DFT results

PdTiMg in #129, neutral Ti monovacancy, 54-atom cell by r2SCAN meta-GGA -> average DOS within approximately ±0.4 eV of the Fermi level 0.612 states/eV per atom
L12 Fe3Ge by DFT (PBEsol) -> average DOS within approximately ±0.4 eV of the Fermi level 0.933 states/eV per atom, spin polarization P close to the Fermi level -51.93 %, isotropic shear modulus μ (Hill approximation) 74.28 GPa, VRH Young's modulus 199.4 GPa, elastic stiffness c11 260.1 GPa, elastic stiffness c12 186.4 GPa
Pd2SrGe2 in #139, Ba on the Sr site, 1 in 5 by AM05 -> average DOS within approximately ±0.4 eV of the Fermi level 0.548 states/eV per atom
PtPd9Ag2 in P4/mmm, neutral Ag vacancy, 24-atom cell by vdW-DF3-opt1 -> average DOS within approximately ±0.4 eV of the Fermi level 1.418 states/eV per atom
CrTi4CN4 in #166 by r2SCAN meta-GGA -> average DOS within approximately ±0.4 eV of the Fermi level 0.355 states/eV per atom, spin polarization P close to the Fermi level -13.92 %, largest local magnetic moment (spin contribution) 2.347 Bohr magnetons
Nb3C2 in #167 by HSE06 hybrid DFT -> average DOS within approximately ±0.4 eV of the Fermi level 0.371 states/eV per atom
ZnRh3Sr2 in #166, neutral Rh antisite on the Zn site, 24-atom cell by optB88-vdW -> average DOS within approximately ±0.4 eV of the Fermi level 0.840 states/eV per atom
BiZrHf in #62, Pb on the Bi site, 1 in 8 by optB88-vdW -> average DOS within approximately ±0.4 eV of the Fermi level 0.835 states/eV per atom
AlIn2Sb3 in #1, Mg on the Al site, 1 in 6 by DFT-LDA -> average DOS within approximately ±0.4 eV of the Fermi level 0.399 states/eV per atom
Al3Cu2Y in #191, Ca on the Y site, 1 in 6 by SG4 -> average DOS within approximately ±0.4 eV of the Fermi level 0.273 states/eV per atom
MgZr4Cu in P4/mmm by r2SCAN meta-GGA -> average DOS within approximately ±0.4 eV of the Fermi level 0.780 states/eV per atom
fluorite-type NiSi2, Cd on the Si site, 1 in 32 by HSE06 hybrid DFT (remark: doubtful) -> average DOS within approximately ±0.4 eV of the Fermi level 0.235 states/eV per atom
Mn3GeC in I4/mcm by HSE06 hybrid DFT (remark: doubtful: the result may owe much to the strain of another method's geometry) -> average DOS within approximately ±0.4 eV of the Fermi level 0.292 states/eV per atom, spin polarization P close to the Fermi level -8.64 %, largest local magnetic moment (spin contribution) 3.192 Bohr magnetons
Zn3Co2Sc3 in #189, neutral Zn antisite on the Sc site, 24-atom cell by DFT-LDA -> average DOS within approximately ±0.4 eV of the Fermi level 0.776 states/eV per atom
Mo5W4 in #139, vanadium on the W site, 25% V by HSE06 hybrid DFT -> average DOS within approximately ±0.4 eV of the Fermi level 0.385 states/eV per atom
ScMnFe4 in F-43m by DFT-LDA -> average DOS within approximately ±0.4 eV of the Fermi level 1.287 states/eV per atom, spin polarization P close to the Fermi level 24.46 %, largest local magnetic moment (spin contribution) 2.818 Bohr magnetons
A15 CoV3, Pt on the Co site, 1 in 8 by r2SCAN meta-GGA -> average DOS within approximately ±0.4 eV of the Fermi level 0.996 states/eV per atom
Mo5VTi2N4 in #25, neutral Ti monovacancy (site 1 of 2), 24-atom cell by r2SCAN meta-GGA -> average DOS within approximately ±0.4 eV of the Fermi level 0.544 states/eV per atom
GaTi2 in #63 by DFT (PBEsol) -> average DOS within approximately ±0.4 eV of the Fermi level 1.047 states/eV per atom
Fe5Sb4 in I4/m by DFT (PBEsol) -> average DOS within approximately ±0.4 eV of the Fermi level 0.921 states/eV per atom, spin polarization P close to the Fermi level -31.97 %, largest local magnetic moment (spin contribution) 2.119 Bohr magnetons
Ta2W3S10 in P1, O substituting for S (site 10 of 10), 1 in 20 by r2SCAN+D3(BJ) -> average DOS within approximately ±0.4 eV of the Fermi level 0.276 states/eV per atom
Sb3Se2 in #166 by r2SCAN-L -> average DOS within approximately ±0.4 eV of the Fermi level 0.515 states/eV per atom
AlPt2Sc3 in #12 by DFT (PBEsol) -> average DOS within approximately ±0.4 eV of the Fermi level 0.626 states/eV per atom
Pd2AuZn3 in P4/mmm, neutral Pd-on-Au antisite, 24-atom cell by DFT (PBEsol) -> average DOS within approximately ±0.4 eV of the Fermi level 0.286 states/eV per atom